Simulation summary

rev-vdW-DF2//r²SCAN+rVV10 predicts that the etch step (*Si)(*SiH)Si(OH)2 + HF(g) → (*Si)SiF(OH)2 + *SiH2 (HF breaking the Si-Si chain bond; once the site has reacted with 1 H2O) on slab of Si(110) whose top-layer atoms are each capped with one H (1.25 nm² supercell) (remark: not checked against measurements) has an adsorption energy before reaction (negative if bound) of -0.54 eV, a reaction energy (from the separated reactants to the product) of -0.48 eV and a reaction energy (from the separated reactants to the product, at the best site found) of -0.73 eV.
ωB97M-V/C-PCM//B3LYP-D4 gives the aqueous cleavage of the Si-H bond of Si(SiH3)F2-H (a cluster model of silicon) by HF with H3O⁺ (3 further explicit waters, etchant at 1 mol/L, its parts already together, associative path) (remark: this method missed its lab check) a Gibbs energy barrier at 25 °C (largest rise from the reactants or any minimum reached first) of 80.1 kJ/mol and a log10 of the Eyring rate per bond in s⁻¹ (25 °C, 1 mol/L of preassociated etchant) of -1.2.
rev-vdW-DF2 predicts that AlHF₂(ads) → AlHF(ads) + F(ads) on Al-terminated Ni₂Al₃(101̄1) (remark: this method puts whole depositions too far uphill) has a reaction energy (each species adsorbed separately) of 0.24 eV.
RPBE//rev-vdW-DF2 gives the splitting of surface-bound AlCl3 into adsorbed AlCl2 and one chlorine adatom on the aluminum-terminated (100) face of RuAl precovered with 13.0 fluorine atoms per square nanometer (surface cell area 1.07 nm²) (remark: the barrier may be too high, as the path starts above the reactants' lowest state; the saddle has no imaginary mode on a rigid slab; the surface itself rearranges; the layer rearranges into a higher form than its reference, and a lower one may exist; any barrier to entering the layer is left out) an energy of the transition state relative to the gas-phase reactant of 0.39 eV.
r²SCAN+rVV10 predicts that a surface Ga atom (bonded to 4 O, and to F of the adsorbate; 1.1 Å below the adsorbate-free surface's top heavy atom) beside the adsorbed product of the step O-H* + O-MoF5* → (O)2MoF4* + HF (earlier: MoF6 binds at O-H and loses F as HF) on amorphous InGaZnO₄ bearing 6.9 OH groups per square nanometer (at a coverage of 0.86/nm²) (remark: one small patch, and a learned potential made the glass; the surface is metastable, as it has a lower form; the product may have lower forms) has a shortest bond length Ga-O of 1.83 Å, a longest bond length Ga-O of 2.08 Å and a bond length Ga-F (to the adsorbate) of 1.89 Å.
DD-r²SCAN predicts that a N vacancy adjacent to Zn at the Al position in w-AlN (net spin moment: 0 μB for charge 0, 1 μB for charge -1) (remark: from an extrapolated curve; such barriers missed their lab check, and real ones can be far lower) has a classical capture barrier from the configuration-coordinate curves (electron capture at charge 0) of 0.05 eV.
r²SCAN predicts that a Ga atom (bonded to 5 O; to 4 O without the defect; 3.55 Å from the defect) at an O vacancy holding two H (charge 0; as two H on metals; the missing O was bonded to 2 Ga and 1 Zn; nearest metals Ga at 2.0 Å, Zn at 2.0 Å, Ga at 2.3 Å, Ga at 3.2 Å and Ga at 3.2 Å) in Ga-Zn-O in the amorphous phase (Ga:Zn at. ratio 2:1) (remark: such values missed their lab check; a learned potential made the glass) has a quadrupole coupling C_Q of ⁷¹Ga of -19.7 MHz and a field-gradient asymmetry η of 0.23.
DD-PBE0 predicts that F at an interstitial site in amorphous In-Ga oxide (In:Ga = 1:1 at. ratio) (site where it relaxes to a fluoride ion in the -1 charge state, d(F–In) = 2.18, 2.23, 2.28 Å, EF = EC, μ_F = ½E(F₂)) (remark: a learned potential made the glass; not checked against measurements; one site in one model) has a formation energy (charge -1) of -3.20 eV.